When BaCaCdSe3 (Cmcm) (on the lattice of BaCaCdS3) is calculated with r2SCAN0, the calculated band-gap energy is 3.61 eV.

We ran DFT (PBEsol) on Ca2Sn3O8 (C2/m) (+1% uniaxial strain along [010]) and found that its calculated E_g (direct) is 2.817 eV.

We ran r2SCAN meta-GGA on ordered Sr0.5Ca0.5O2 (P2/c) and found that its hole effective mass (harmonic mean over directions) is 1.590 m₀, its highest zone-center phonon frequency of the computed cell is 888.1 cm-1 and its E_mix (ref. SrO2 and CaO2, both C2/c) is 13.74 meV per atom.

We ran HSE06 hybrid DFT on La2MnFeO6 (R-3) and found that its average volume per atom is 11.8 Å³ per atom.

We ran r2SCAN+rVV10+SOC on Ce2N2Se (P-3m1) (-2% biaxial strain in the (0001) plane) and found that its average volume per atom is 18.0 Å³ per atom.

When Pb5Se3Te2 (C2/m) is calculated with r2SCAN meta-GGA, the average volume per atom is 31.6 Å³ per atom.

We ran r2SCAN meta-GGA on C54 titanium disilicide (Fddd) (-1.2% uniaxial strain along [001]) and found that its distance from titanium to the furthest atom in its first coordination sphere is 2.771 Å and its mean strain normal to the load axis is 0.223 %.

When CsNaSn2Sb2 (P-3m1) is calculated with HSE06 hybrid DFT, the formation energy from the elements is -0.23 eV/atom.

When Ba3SeTe2 (P-3m1) is calculated with PET-MAD-S 1.6 (machine-learned potential), the average volume per atom is 41.1 Å³ per atom.

When Hg3Be2Se5 (R3m) is calculated with SevenNet-0 (machine-learned potential), the lowest Γ-point phonon frequency excluding acoustic modes (imaginary reported as negative) is 14.09 cm-1.

We ran PET-OMAD-S (machine-learned potential) on RbNa2Sc3Te6 (Cm) and found that its K_0 is 32 GPa.

When Sr2TlTaO6 (Fm-3m) is calculated with DFT (PBEsol), the mean clamped-ion dielectric constant is 4.939, the directionally averaged long-wavelength refractive index is 2.223 and the birefringence (n_e − n_o) is 0.000.